DFT results

At the r2SCAN+rVV10 level, Ti(NMe2)4 adsorbed on a free monolayer of WS2 (coverage 0.72 per nm², intact) shows a q_ads (Bader, net) of 0.02 e and a vacuum energy level shift on adsorption of -0.16 eV.

According to rev-vdW-DF2, CH2 adsorbed on CH3-precovered Rh(211) with 7.5 CH3 per nm² (1.07 nm² cell) (remark: an adsorbed state may be short-lived) has a total net Bader charge summed over the adsorbate atoms of -0.18 e, an adsorption-induced work function change of -0.02 eV and an ω_max of the adsorbate (harmonic) of 3038 cm⁻¹.

According to rev-vdW-DF2, AlH3Cl adsorbed on Al/Cu-terminated θ-CuAl2(101) (remark: some starts fell apart, so it may be short-lived) has a total net Bader charge summed over the adsorbate atoms of -0.77 e, an adsorption-induced work function change at a coverage of one adsorbate per 1.41 nm² of 0.06 eV and an ω_max of the adsorbate (harmonic) of 1913 cm⁻¹.

According to r2SCAN+rVV10, acetic acid adsorbed on α-quartz SiO2(10-10) with 7.6 vicinal silanols per nm² (coverage 0.76 per nm², intact) has a q_ads (Bader, net) of 0.01 e and a vacuum energy level shift on adsorption of -0.44 eV.

At the rev-vdW-DF2 level, Zn(C2H5)2 adsorbed on Ir(111) precovered with 3.1 acac per nm² (1.61 nm² cell, acac: acetylacetonate) (remark: it may split as it lands; the layer has a lower arrangement that the search missed; the search may have missed a lower arrangement of the layer) shows a total net Bader charge summed over the adsorbate atoms of 0.00 e, an adsorption-induced work function change of 0.06 eV and an ω_max of the adsorbate (harmonic) of 2995 cm⁻¹.

According to rev-vdW-DF2, SiH on Si-terminated Mo3Si(110) with 17.7 F atoms per nm² preadsorbed (1.35 nm² cell) (remark: the surface itself rearranges; the layer rearranges into a higher form than its reference, and a lower one may exist; an adsorbed state may be short-lived) has a total net Bader charge summed over the adsorbate atoms of 0.21 e, an adsorption-induced work function change of 0.01 eV and an ω_max of the adsorbate (harmonic) of 2184 cm⁻¹.

According to rev-vdW-DF2, N2O adsorbed on CH2CHCHCH2-precovered Ru(0001) with 2.0 CH2CHCHCH2 per nm² (1.02 nm² cell) has a total net Bader charge summed over the adsorbate atoms of -1.27 e, an adsorption-induced work function change of 0.35 eV and an ω_max of the adsorbate (harmonic) of 858 cm⁻¹.

According to r2SCAN+rVV10, CO on GaN(10-10) with every top Ga capped by one OH and every top N capped by one H (coverage 1.01 per nm², intact) (remark: at best metastable, as a reacted form is lower in r2SCAN+rVV10) has a q_ads (Bader, net) of 0.00 e and a vacuum energy level shift on adsorption of -0.02 eV.

According to rev-vdW-DF2, AlI on Al/Ir-terminated IrAl(110) with 7.8 preadsorbed Cl atoms/nm² (1.02 nm² cell) (remark: the layer rearranges into a higher form than its reference, and a lower one may exist) has a total net Bader charge summed over the adsorbate atoms of 1.46 e, an adsorption-induced work function change of 0.35 eV and an ω_max of the adsorbate (harmonic) of 387 cm⁻¹.

At the rev-vdW-DF2 level, SiH2Cl_ad on the CoSi(100) facet terminated by both Co and Si and already bearing CH2CHCH2 at a surface density of 3.4 nm⁻² (1.17 nm² cell) (remark: the layer rearranges into a higher form than its reference, and a lower one may exist) shows a total net Bader charge summed over the adsorbate atoms of -0.09 e, an adsorption-induced work function change of 0.20 eV and an ω_max of the adsorbate (harmonic) of 2098 cm⁻¹.

According to rev-vdW-DF2, atomic H adsorbed on Si-terminated NiSi2(111) precovered with 15.6 Ni per nm² (1.15 nm² cell) has a total net Bader charge summed over the adsorbate atoms of -0.36 e, an adsorption-induced work function change of 0.01 eV and an ω_max of the adsorbate (harmonic) of 1523 cm⁻¹.

According to rev-vdW-DF2, atomic O adsorbed on Ni/Si-terminated NiSi(111) precovered with 8.6 CO per nm² (1.16 nm² cell) (remark: the surface itself rearranges; the layer rearranges into a higher form than its reference, and a lower one may exist) has a total net Bader charge summed over the adsorbate atoms of -1.61 e, an adsorption-induced work function change of 0.06 eV and an ω_max of the adsorbate (harmonic) of 629 cm⁻¹.

At the rev-vdW-DF2 level, Ru(Me-amd)2(CO) adsorbed on Al/Ru-terminated RuAl(110) (Me-amd: N,N'-dimethylacetamidinate) shows a total net Bader charge summed over the adsorbate atoms of -1.81 e, an adsorption-induced work function change at a coverage of one adsorbate per 1.77 nm² of -0.83 eV and an ω_max of the adsorbate (harmonic) of 3082 cm⁻¹.

According to rev-vdW-DF2, CH2 adsorbed on the CH3-precovered Si-terminated CoSi2(111) surface (5.4 CH3/nm²) (1.12 nm² cell) (remark: the surface itself rearranges) has a total net Bader charge summed over the adsorbate atoms of -0.93 e, an adsorption-induced work function change of 0.02 eV and an ω_max of the adsorbate (harmonic) of 3070 cm⁻¹.

According to r2SCAN+rVV10, cyclopentadienyl tris(dimethylamino)hafnium on the clean Ta(110) surface (coverage 0.81 per nm², intact) (remark: partly dissociated, with a bond stretched by over 18%) has a q_ads (Bader, net) of -1.92 e.

According to r2SCAN+rVV10, H2O2 on unpassivated, bare Pd(111) (coverage 0.95 per nm², intact) (remark: at best metastable, as a reacted form is lower in r2SCAN+rVV10) has a q_ads (Bader, net) of -0.01 e and a work function change upon adsorption of 0.04 eV.

According to rev-vdW-DF2, AlI3 adsorbed on Al/Sc-terminated Al3Sc(111) precovered with 16.4 Al per nm² (1.16 nm² cell) (remark: the surface itself rearranges; the layer rearranges into a lower form than its reference; an adsorbed state may be short-lived) has a total net Bader charge summed over the adsorbate atoms of -1.17 e, an adsorption-induced work function change of 0.30 eV and an ω_max of the adsorbate (harmonic) of 233 cm⁻¹.

At the r2SCAN+rVV10 level, AlMe2(OiPr) adsorbed on 4H-SiC(0001), with one H on each top Si atom (coverage 1.02 per nm², intact) shows a q_ads (Bader, net) of -0.01 e and a vacuum energy level shift on adsorption of 0.09 eV.

According to r2SCAN+rVV10, InMe3 adsorbed on hydroxylated α-Al2O3(0001), with 5.1 terminal OH and 5.1 bridging OH per nm² (coverage 0.73 per nm², intact) (remark: partly dissociated, with a bond stretched by over 18%; a bond of the surface opens) has a q_ads (Bader, net) of 0.02 e and a vacuum energy level shift on adsorption of -1.20 eV.

According to rev-vdW-DF2, CHOH adsorbed on Mo(321) precovered with 1.2 PhEt per nm² (1.67 nm² cell, PhEt: ethylbenzene) has a total net Bader charge summed over the adsorbate atoms of -0.71 e, an adsorption-induced work function change of 0.06 eV and an ω_max of the adsorbate (harmonic) of 3217 cm⁻¹.

At the rev-vdW-DF2 level, SiH3Cl adsorbed on an IrSi(011) slab (axes b < a < c), Si-terminated and precovered with 7.6 Si per nm² (1.57 nm² cell) shows a total net Bader charge summed over the adsorbate atoms of -0.04 e, an adsorption-induced work function change of -0.06 eV and an ω_max of the adsorbate (harmonic) of 2195 cm⁻¹.

According to rev-vdW-DF2, SiH4_ad on the Si termination of tetragonal MoSi2(112) already bearing I adatoms at an areal density of 5.6 nm⁻² (1.24 nm² cell) (remark: the surface itself rearranges; the search may have missed a lower arrangement of the layer) has a total net Bader charge summed over the adsorbate atoms of -0.03 e, an adsorption-induced work function change of 0.03 eV and an ω_max of the adsorbate (harmonic) of 2180 cm⁻¹.

According to r2SCAN+rVV10, BCl3 adsorbed on bare Si(111), with adatoms and rest atoms (2×2) (coverage 0.65 per nm², intact) (remark: at best metastable, as a reacted form is lower in r2SCAN+rVV10) has a q_ads (Bader, net) of -1.02 e and a vacuum energy level shift on adsorption of 0.76 eV.

According to r2SCAN+rVV10, phenol adsorbed on bare monoclinic ZrO2(-111) (coverage 0.75 per nm², intact) (remark: at best metastable, as a reacted form is lower in r2SCAN+rVV10) has a q_ads (Bader, net) of 0.01 e and a vacuum energy level shift on adsorption of -0.29 eV.

According to rev-vdW-DF2, SiH3 adsorbed on Ru/Si-terminated CsCl-type RuSi(110) precovered with 3.1 PF3 per nm² (0.97 nm² cell) has a total net Bader charge summed over the adsorbate atoms of 0.13 e, an adsorption-induced work function change of -0.08 eV and an ω_max of the adsorbate (harmonic) of 2129 cm⁻¹.

At the rev-vdW-DF2 level, PF(ads) on NiAl(100) with Al termination (remark: some starts fell apart, so it may be short-lived) shows a total net Bader charge summed over the adsorbate atoms of -1.69 e, an adsorption-induced work function change at a coverage of one adsorbate per 1.0 nm² of 0.38 eV and an ω_max of the adsorbate (harmonic) of 678 cm⁻¹.

According to rev-vdW-DF2, atomic Al adsorbed on Al/Rh-terminated RhAl(110) precovered with 7.9 P per nm² (1.01 nm² cell) (remark: the surface itself rearranges; the layer has a lower arrangement that the search missed; the search may have missed a lower arrangement of the layer) has a total net Bader charge summed over the adsorbate atoms of 0.80 e, an adsorption-induced work function change of -0.12 eV and an ω_max of the adsorbate (harmonic) of 225 cm⁻¹.

At the rev-vdW-DF2 level, Al(CH3CH(CH2)CH3)Br adsorbed on Al-terminated D023-ZrAl3(110) shows a total net Bader charge summed over the adsorbate atoms of -0.58 e, an adsorption-induced work function change at a coverage of one adsorbate per 1.47 nm² of 0.01 eV and an ω_max of the adsorbate (harmonic) of 2999 cm⁻¹.

According to r2SCAN+rVV10, EtSH adsorbed on bare ZrN(100) (coverage 0.73 per nm², intact) has a q_ads (Bader, net) of -0.10 e and a work function change upon adsorption of -0.18 eV.

According to rev-vdW-DF2, Hf(NH)Cl2 adsorbed on Hf/N-terminated HfN(100) has a total net Bader charge summed over the adsorbate atoms of -0.81 e, an adsorption-induced work function change at a coverage of one adsorbate per 1.03 nm² of 0.58 eV and an ω_max of the adsorbate (harmonic) of 3443 cm⁻¹.

At the r2SCAN+rVV10 level, Ti(OiPr)4 adsorbed on fluorinated bixbyite In2O3(111), with 3.4 bridging F per nm² (coverage 0.56 per nm², intact) (remark: a bond of the surface opens) shows a q_ads (Bader, net) of 0.07 e and a vacuum energy level shift on adsorption of -1.17 eV.

According to rev-vdW-DF2, cyclo[C(CH3)(SiCl2)CHCHCHCH] adsorbed on Si-terminated HfSi(210) (axes b < c < a) has a total net Bader charge summed over the adsorbate atoms of -1.62 e, an adsorption-induced work function change at a coverage of one adsorbate per 1.07 nm² of 0.10 eV and an ω_max of the adsorbate (harmonic) of 3100 cm⁻¹.